Simulation summary

NbF5* on Si-terminated NbSi2(10-12) precovered by N(CH3)2* at 3.3 nm⁻², simulation cell of 1.53 nm² in the surface plane
functional: RPBE//rev-vdW-DF2
remark: the same calculation in rev-vdW-DF2 missed its lab check on clean surfaces; the surface itself rearranges; an adsorbed state may be short-lived; a ligand has nearly left the adsorbed molecule; the search may have missed a lower arrangement of the layer
change in adsorption energy relative to the clean surface (positive = weaker binding): 0.20 eV

indium gallium zinc oxide (InGaZnO4) [No. 10], Sn_Ga-Zn_Ga complex, Ga and Zn ordered in rows, charge +1, spin 1/2, about C1 symmetry, nucleus: Zn with 4 O at 1.93 to 1.97 Å, 2.54 Å from the atom with the most spin
functional: r2SCAN on HSE06 geometries
remark: the isotropic part lacks core polarization
isotropic hyperfine coupling constant of ⁶⁷Zn: -18.2 MHz
axial component (A∥ − A_iso)/2 of the ⁶⁷Zn hyperfine tensor: 3.82 MHz

gaseous Sn(O)Me2, name: dimethyloxotin
functional: binary-encounter-Bethe (BEB) theory on G0W0 levels//ωB97X-D3(BJ)
remark: not checked against measurements
rate coefficient for ionization by electron impact (Maxwell–Boltzmann distribution, k_BT_e = 2 eV): 4.5e-16 m³/s
rate coefficient for ionization by electron impact (Maxwell–Boltzmann distribution, k_BT_e = 3 eV): 3.2e-15 m³/s
rate coefficient for ionization by electron impact (Maxwell–Boltzmann distribution, k_BT_e = 5 eV): 1.9e-14 m³/s
rate coefficient for ionization by electron impact (Maxwell–Boltzmann distribution, k_BT_e = 10 eV): 9.3e-14 m³/s

an O vacancy with added S near the interface of amorphous La2O3 on amorphous SiO2, 1.8 Å into the amorphous La2O3 from interface 1
functional: HSE06 hybrid DFT
remark: one site in one model; the defect moves or rebonds away from this site; a lower structure may be missing; the passivant doesn't stay bonded at the defect; includes a wider rearrangement of the stack; an unsure charge correction; its depth differs with its charge; not checked against measurements
E_bind of S (isolated-atom reference, positive = stable against loss of the atom), EF at the amorphous La2O3 VBM: 13.49 eV
S binding energy with EF at midgap of a-La2O3 (free-atom reference, positive = bound): 4.05 eV

Si-C bond scission of SiF3-CH2NH2 by water in aqueous solution (cluster model of an as-made or plasma-exposed low-k film), in neat water with 3 additional explicit waters, associative route
functional: DLPNO-CCSD(T)/CBS//B3LYP-D4 plus ωB97M-V/SMD solvation
remark: this method missed its lab check; the change with temperature is unreliable
log₁₀(k_TST/s⁻¹) per bond (pure H₂O, 80 °C): -8.5
log₁₀(k_TST/s⁻¹) per bond (pure H₂O, 160 °C): -4.6

(001) face of monoclinic HfO2, reconstructed while bare and then modified by O-to-S exchange at 2.8 per nm², recoil ejection of HfS from the surface, Hf at z_top − 1.16 Å (z_top = highest atom), HfS kicked as one unit along the outward normal with its shared ligands, bonded to the surface via 4 Hf-O, 1 Hf-S and 1 S-Hf, A = 1.06 nm², T = 0 K
functional: HSE06 on r2SCAN geometries
remark: not checked against measurements
frozen-geometry removal energy E_rem of neutral HfS: 19.53 eV

Y/W co-doped tetragonal ZrO2 (P42/nmc) with 6.25% Y and 3.12% W on the cation sites, fully relaxed Zr29Y2WO64 supercell, one special quasi-random structure
functional: DFT (PBEsol)
remark: not checked against measurements
smallest pseudocubic lattice constant: 5.088 Å
length of the middle pseudocubic axis: 5.088 Å
largest pseudocubic lattice parameter: 5.179 Å

gaseous Zr(NHMe)(OMe)3, name: trimethoxo(methylamido)zirconium
functional: binary-encounter-Bethe (BEB) theory on G0W0 levels//ωB97X-D3(BJ)
remark: not checked against measurements
maximum total electron-impact ionization cross section: 25.7 Å²
electron impact energy at maximum σ_ion: 78 eV